DFT results

## Ti2CoNi2Si4 (space group P-3m1)
r²SCAN-L results
density of states N(E) averaged over approximately EF ± 0.4 eV: 0.487 states/eV per atom

## NaFeO6I (space group P312), (11-20) surface, 5.0 Å film
vdW-DF2 results
largest local magnetic moment (spin contribution): 1.462 μB

## ScIn2AlN4 (space group P2/m), neutral In vacancy (site 1 of 2), 32-atom cell
B1WC results
remark: doubtful: the moment doesn't fit the electron count, so bands are partly filled on this k-mesh
calculated max. energy gap near EF: 1.505 eV
calculated electronic gap between occupied and empty levels: 0.000 eV
total magnetic moment per cell: 1.5 μB
largest local magnetic moment (spin contribution): 0.216 μB

## TiAsS4 (space group P2/m), sheet, 2 layers
HSE06+D3(BJ) results
remark: doubtful
work function φ: 6.16 eV

## BaAg3In4 (space group P4/mmm), neutral In vacancy, 32-atom cell, from the pure elements
optPBE-vdW results
remark: doubtful: it includes the strain energy of another functional's geometry
formation energy E_f: 0.80 eV

## TaW3S7Se (space group Pm)
HSE06+D3(BJ) results
density of states N(E) averaged over approximately EF ± 0.4 eV: 0.183 states/eV per atom

## Na2PtS2 (space group Cmc21), (100) surface, 3.6 Å film
r²SCAN+rVV10 results
surface energy σ: 0.82 J/m^2

## (11-20)-oriented ScSe surface (space group P-6m2), film thickness 12.6 Å
r²SCAN+rVV10 results
density of states N(E) averaged over approximately EF ± 0.2 eV: 0.792 states/eV per atom

## Au5In3 (space group Cmcm)
PBEsol results
unit-cell edge length a: 8.571 Å
unit-cell edge length b: 7.287 Å
length of lattice vector c: 10.07 Å

## ordered CsSrP0.5As0.5 (space group P4mm)
optB86b-vdW results
remark: doubtful: it includes the strain energy of another functional's geometry
heat of formation: -0.85 eV/atom

## (010)-oriented CsPdCl3 surface (space group Ibam), film thickness 13.6 Å
TASK results
electron affinity: 3.76 eV

## Sc3Si5 (space group P31m), neutral scandium self-interstitial, periodic cell with 24 atoms
HSE06 results
remark: doubtful: the average over energy may be far from the value at the Fermi level itself, and can even change the other way
density of states N(E) averaged over approximately EF ± 0.4 eV: 0.330 states/eV per atom